Calculated properties

crystal, symmetry, case, theory, remark, result
defect complex of an oxygen vacancy and an added fluorine atom near the a-SiO2/a-InGaZnO4 heterointerface, -, "in the amorphous SiO2, 1.6 Å away from interface 1", HISS, one site in one model; includes a wider rearrangement of the stack; not checked against measurements, "fluorine binding energy (positive when bound, relative to the free atom) for EF at the top of the valence band of amorphous InGaZnO4 2.66 eV; binding energy with respect to atomic F (positive = exothermic binding) at EF = EV + Eg/2 of amorphous InGaZnO4 4.44 eV; binding energy of F relative to a free F atom (positive if bound), Fermi level at the CBM of amorphous InGaZnO4 6.22 eV"
pristine bixbyite-type In2O3(111), -, "C atom (in C5H7O2; bonded to H and 2 C) of reacted acetylacetone (enol) (split into C5H7O2 (on In) and H (on O)), at a coverage of 0.56/nm²", HSE06 ΔSCF on r2SCAN+rVV10 geometries, other products may be lower, binding energy Eb of the carbon 1s level with respect to the vacuum level of the surface without adsorbates (calibrated to one measured line) 289.57 eV
pristine anatase TiO2(101), -, "ordered monolayer of the phosphonic acid C12H11O3P (R-PO(OH)2 → RPO3H* + H*, R = biphenyl-4-yl, H* on a surface anion), coverage 5.17 molecules nm⁻², 2 per surface cell", rev-vdW-DF2, "not every molecule is bonded to the surface; protons moved, so the layer isn't quite the equation's product", mean number of surface anchoring bonds 1 per molecule; average O–Ti bond length (molecule–surface) 2.04 Å
silicon (100)-(2×1) with a single hydrogen on each dimer atom, -, "etch step (*O)2(*SiH)SiF + HF(g) → (*O)2SiF2 + *SiH2 (HF breaking the Si-Si dimer bond; O inserted in two of its back bonds), lateral cell area of 1.18 nm²", ωB97M-V//r2SCAN+rVV10 with a CCSD(T) cluster correction, r2SCAN+rVV10 missed its lab check on barriers, forward activation barrier starting from the adsorbed reactant 1.90 eV; energy of the TS referenced to the separated reactants 1.65 eV; backward reaction barrier 3.67 eV
Ti(N(CH3)2)Cl adsorbed on N/Ti-terminated TiN(100), -, -, rev-vdW-DF2, this method missed its lab check, formation energy w.r.t. Ti(s) + CH4(g) + NH3(g) + HCl(g) + H2(g) -1.07 eV
NiAl(110) with 6.5 Cl per square nanometre adsorbed on its terrace, -, "etch step *NiCl + *Cl → NiCl2(g) (the Ni is an adatom, and takes Cl from the terrace), lateral cell area of 0.92 nm²", RPBE//r2SCAN+rVV10, not checked against measurements; a structure isn't fully relaxed, reverse barrier from the adsorbed products 0.18 eV
amorphous oxide with a metal composition of In:Ga:Zn = 1:1:2, -, "In atom (bonded to 5 O; 3.18 Å from the defect) at an O vacancy holding one H (charge +1; as H on metal; the missing O was bonded to 2 Ga and 1 Zn; nearest metals Ga at 1.7 Å, Ga at 1.9 Å, Zn at 2.0 Å, In at 3.2 Å and Zn at 3.4 Å)", LAK on r2SCAN geometries, "such values missed their lab check, which had only other elements; a learned potential made the glass", C_Q (e²qQ/h) of ¹¹⁵In -315 MHz
gaseous RuCl2(CO), -, name: carbonyldichlororuthenium, binary-encounter-Bethe (BEB) theory on Hartree-Fock orbitals with an ωB97M-V threshold, not checked against measurements; Hartree-Fock's electronic state may differ from DFT's, electron-impact total ionization cross section (TICS) at 70 eV 12.8 Å²; electron-impact total ionization cross section (TICS) at 100 eV 12.7 Å²; electron-impact total ionization cross section (TICS) at 200 eV 10.3 Å²; electron-impact total ionization cross section (TICS) at 500 eV 6.19 Å²; electron-impact total ionization cross section (TICS) at 1000 eV 3.79 Å²
TaCl3* on the N-terminated ε-TaN(10-11) surface, -, -, optB88-vdW//rev-vdW-DF2, the same calculation in rev-vdW-DF2 missed its lab check, "ΔE_ads (negative for stable adsorption) -5.71 eV; formation energy (reference species: Ta(s), HCl(g), H2(g)) -5.89 eV"
pair of neutral Al and Rh atoms in vacuum, -, "lowest electronic state obtained, classical binary collision, repulsive part of the potential only, aluminum on rhodium at rest, incident energy in the lab frame", scalar-relativistic r2SCAN, not checked against measurements, nuclear stopping cross-section εn at an incident energy of 126 eV 148 eV Å²; nuclear stopping cross-section εn at an incident energy of 379 eV 272 eV Å²; nuclear stopping cross-section εn at an incident energy of 1262 eV 451 eV Å²; nuclear stopping cross-section εn at an incident energy of 3787 eV 650 eV Å²
reaction Al(CH3CH(CH2)CH3)2* → Al(CH3CH(CH2)CH3)* + CH3CH(CH2)CH3* on Al-terminated RuAl(100), -, -, optB88-vdW//rev-vdW-DF2, the same calculation in rev-vdW-DF2 missed its lab check, forward activation barrier from the adsorbed reactant 0.56 eV
amorphous In-Zn oxide (In:Zn = 1:1), -, "O atom (bonded to 3 In and 1 Zn; 3.22 Å from the defect) at an O vacancy (charge +2; the missing O was bonded to 3 In and 1 Zn; nearest metals Zn at 2.1 Å, In at 2.4 Å, In at 2.6 Å, In at 2.7 Å and Zn at 2.8 Å)", r2SCAN, such values missed their lab check; a learned potential made the glass, C_Q(¹⁷O) -2.13 MHz; asymmetry parameter of the nuclear quadrupole interaction 0.76
initially unpassivated iridium (111) surface with fluorine adsorbed to an areal density of 15.7 atoms/nm², -, "reaction 1/2 F2(g) → F(surface), lateral cell area of 0.76 nm²", rev-vdW-DF2//r2SCAN+rVV10, r2SCAN+rVV10 missed its lab check, average reaction energy from zero to this coverage -2.40 eV; average reaction energy from 11.8 per nm² to this coverage -2.41 eV
"HCl/α-Al2O3(0001) adsorption system (15.3 molecules nm⁻², initially clean surface)", -, lateral cell area of 1.37 nm², rev-vdW-DF2//r2SCAN+rVV10, "a rebuilt layer, which a real surface needn't reach", "shift of the vacuum level from the unmodified surface, relative to the potential deep in the slab 2.65 eV"
CN(ads) → C(ads) + N(ads) on Cu(111), -, -, RPBE//rev-vdW-DF2, the surface itself rearranges, forward activation barrier from the adsorbed reactant 4.34 eV
InP, "F-43m, No. 216", "shifted antiphase boundary (APB) on the (110) plane, with an in-plane translation away from the ideal structure", r2SCAN, -, dilatation normal to the fault plane 0.382 Å
gas-phase electron-impact dissociative ionization LaCl3(OH2) + e⁻ → Cl⁺ + LaCl2(OH2) + 2e⁻, -, -, CCSD(T)//ωB97X-D3(BJ), not checked against measurements, thermochemical onset at 0 K 18.37 eV
pair of neutral Na and Tc atoms in vacuum, -, "lowest-lying state found, measured from the free-atom dissociation limit", scalar-relativistic MP2, not checked against measurements, interaction potential at an internuclear distance of 0.25 Å 5473.0 eV; interaction potential at an internuclear distance of 0.3 Å 3561.9 eV; interaction potential at an internuclear distance of 0.35 Å 2441.5 eV; interaction potential at an internuclear distance of 0.4 Å 1748.8 eV; interaction potential at an internuclear distance of 0.45 Å 1285.1 eV; interaction potential at an internuclear distance of 0.5 Å 944.4 eV
the aqueous cleavage of the Si-O bond of Si(NHSiH3)2(OH)-OSiH3 (a cluster model of silicon oxynitride) by H3PO4, -, "3 further explicit waters, etchant at 1 mol/L, associative path", LC-ωPBE-D3(BJ)/SMD//B3LYP-D4, this method missed its lab check; the change with temperature is unreliable, log10 of the Eyring rate constant per bond (s⁻¹) at 80 °C and 1 M etchant 2.6; log10 of the Eyring rate constant per bond (s⁻¹) at 160 °C and 1 M etchant 2.2
NiSi, "Pnma, No. 62", "MnP-type, b < a < c, uniaxial tension along [110], all other stress components relaxed", r2SCAN, -, strain perpendicular to both the pulling direction and [001] at 1% axial extension -0.2 %; strain perpendicular to both the pulling direction and [001] at 2.5% axial extension -0.6 %; strain perpendicular to both the pulling direction and [001] at 5% axial extension -1.4 %; strain perpendicular to both the pulling direction and [001] at 7.5% axial extension -2.0 %; strain perpendicular to both the pulling direction and [001] at 10% axial extension -2.4 %; strain perpendicular to both the pulling direction and [001] at 12.5% axial extension -2.9 %
H loss from adsorbed MoO2(NH3)Br to give MoO2(NH2)Br* and H* on β-Mo2N(001) with Mo/N termination, -, -, optB88-vdW//rev-vdW-DF2, the same calculation in rev-vdW-DF2 missed its lab check, forward activation barrier from the adsorbed reactant 0.57 eV
α-cristobalite SiO2(101) terminated by 4.9 non-geminal single silanol groups per nm², -, "reaction O-WF5* + Si2H6 → O-WHF4* + SiH2(SiH3)F (ligand swap with a co-reactant; following O-H* + WF6 → O-WF5* + HF; the grafted W is bonded to one O of the surface), 1.63 nm² slab cell", rev-vdW-DF2//r2SCAN+rVV10, not checked against measurements, "energy of adsorption before reaction, with negative values for bound states -0.32 eV; E_rxn (separated products vs. separated reactants) 0.57 eV; reaction energy at the most stable site found, from separated reactants to separated products 0.55 eV; E(adsorbed products) − E(separated reactants), before desorption 0.19 eV; energy of desorption of the gaseous product 0.38 eV"
InGaZnO4 in the amorphous phase, -, "Ga atom (bonded to 4 O; 3.31 Å from the defect) at an O vacancy (charge +2; the missing O was bonded to 1 In, 1 Ga and 1 Zn; nearest metals Ga at 2.3 Å, In at 2.5 Å, Zn at 2.7 Å, Ga at 2.7 Å and Ga at 3.2 Å)", HSE06 on r2SCAN geometries, such values missed their lab check; a learned potential made the glass, ⁷¹Ga quadrupole coupling C_Q (eQV_zz/h) 26.3 MHz
TS3 for Si–N cleavage in Si(NH2)2F-NHSiH3 (Si3N4 cluster model) by HF2⁻ in water, -, "no further explicit waters, etchant at 1 mol/L, associative path; at this point: Si-N breaks", ωB97M-V/SMD//B3LYP-D4, -, Wiberg bond index of the Si–N bond to the leaving group 0.08; IAO net charge q(Si) of the central atom 1.92 e; IAO-derived partial atomic charge on the N being displaced -1.04 e